Simulation summary

* Cu<sub>4</sub>ZnAl<sub>3</sub> in Pmma, Sn substituting for Al (site 1 of 3), 1 in 12: HSE (remark: doubtful) substitutional energy 1.27 eV
* Ag<sub>3</sub>Zn<sub>3</sub>Al in P6<sub>3</sub>/m, (0001) surface plane, 11.1 Å film: r²SCAN mean nearest-neighbor separation 2.743 angstrom, slab thickness d between the centres of the outermost atoms 9.164 angstrom, shortest nearest-neighbor distance 2.717 angstrom
* Ti<sub>2</sub>Ag in I4/mmm, (100) surface plane, 7.3 Å film: LDA E<sub>vac</sub> − E<sub>F</sub> 3.80 eV
* FeW3 in Fm-3m: GGA-PBEsol E<sub>f</sub> 0.17 eV/atom
* KTlS in P21/m, (100) surface, 16.7 Å film: vdW-DF3-opt1 EA 2.13 eV
* NbV<sub>5</sub>CoRh in Pmm2: PET-OMat-S (machine-learned potential) aggregate shear-wave velocity V<sub>S</sub> 3.422 km s⁻¹, Debye temperature (elastic) 475.0 K
* In<sub>2</sub>AlAsSb<sub>2</sub> in I-4m2: HSE theoretical bandgap energy 0.72 eV
* Ga<sub>3</sub>NAsSb in Cm, neutral N self-interstitial, 36-atom cell: r²SCAN maximum atomic displacement in the host lattice 1.033 angstrom